We ran PET-OMat-S (machine-learned potential) on Cd2Pt6Si (space group C2/m) and found that its bulk modulus B is 159 GPa.
When Y3PtLi2 (space group P-3m1) is calculated with SevenNet-0 (machine-learned potential), the bulk modulus B is 52 GPa.
We ran PBEsol on LaSeH (space group P-6m2) and found that its bulk modulus B is 79 GPa.
We ran HSE06+D3 on C7H5P (space group Pc) (lattice fixed to that of C7H5As) and found that its bulk modulus B is 5 GPa.
We ran r2SCAN on PbZn2O3 (space group Immm) and found that its bulk modulus B is 139 GPa.
We ran rVV10 on C12H4F4Br2O2 (space group P-1) and found that its bulk modulus B is 13 GPa.
When CaCu2Sn2 (space group C2/m) is calculated with SevenNet-0 (machine-learned potential), the bulk modulus B is 58 GPa.
We ran MACE-MPA-0 (machine-learned potential) on B4PAsSb2 (space group Amm2) (external pressure of 1 GPa) and found that its bulk modulus B is 141 GPa.
When CaPdCuGa2 (space group I-4m2) is calculated with PET-OMAD-S (machine-learned potential), the bulk modulus B is 76 GPa.
We ran r2SCAN on Pt6CdAl (space group P4/mmm) (lattice fixed to that of Pt6InAl) and found that its bulk modulus B is 223 GPa.
When Os4Pt5 (space group I4/mmm) is calculated with PBEsol, the bulk modulus B is 334 GPa.
We ran r2SCAN on Au2CuPbTe4 (space group I-42m) and found that its bulk modulus B is 52 GPa.
When Hf2AlC (space group P63/mmc) (lattice fixed to that of Ta2AlC) is calculated with r2SCAN, the bulk modulus B is 248 GPa.
When Nb2WTiO8 (space group Cmmm) is calculated with SevenNet-0 (machine-learned potential), the bulk modulus B is 179 GPa.
When Ti2MnFeIr2Al2 (space group P-4m2) is calculated with rVV10, the bulk modulus B is 206 GPa.
When ordered Cd0.25Hg0.75S0.75Te0.25 (space group R3m) is calculated with Stillinger-Weber (force field), the bulk modulus B is 59 GPa.
We ran EAM (force field) on CoPdNi4 (space group C2/m) and found that its bulk modulus B is 167 GPa.
When ordered Cs0.5K2.5P (space group P3m1) is calculated with r2SCAN, the bulk modulus B is 15 GPa.
When CaPd2GeSi (space group P4/nmm) is calculated with HSE06, the bulk modulus B is 103 GPa.
We ran SevenNet-l3i5+D3(BJ) (machine-learned potential) on CsAlSe2 (space group C2/c) and found that its bulk modulus B is 13 GPa.
We ran PBEsol on Ba2ZrTaO6 (space group Fm-3m) and found that its bulk modulus B is 178 GPa.
When FeCo8 (space group I4/mmm) is calculated with SevenNet-l3i5 (machine-learned potential), the bulk modulus B is 115 GPa.
When Ta3Fe (space group Pm-3n) is calculated with r2SCAN, the bulk modulus B is 228 GPa.
We ran PBEsol on ScHf2As (space group Cmcm) and found that its bulk modulus B is 112 GPa.